DFT results

We ran PBEsol ΔSCF on r2SCAN+rVV10 geometries on a C atom (in a molecule with no bond to the surface; bonded to 3 H and C; one of 6 alike) of intact adsorbed SiH2(NHtBu)2 on amorphous SiO2 bearing 4.1 OH groups per square nanometer (adsorption density 0.69 nm⁻²) (remark: not checked against measurements; one small patch, and a learned potential made the glass; the surface is metastable, as it has a lower form) and found that its core-level C 1s binding-energy shift (relative to C bonded to 3 H and C in gaseous SiH2(NHtBu)2) is -0.36 eV.